Calculated properties

r2SCAN+rVV10 run on amorphous SiO2 with 4.1 Si-CH3 per nm², etch step (*O)3Si(CH3) + HF(g) → (*O)2SiF(CH3) + *OH (HF breaking the Si-O back bond), at the Si that starts bonded to O at 1.61, O at 1.64, O at 1.66 and C at 1.84 Å, whose 1.66 Å bond breaks, 1.45 nm² cell (remark: may include the release of crowding strain; one patch of a glass that a learned potential made; one site of one small amorphous model; charges from the smooth valence density) finished: Bader charge summed over all atoms from the incoming gas in the adsorbed-product configuration = -0.17 e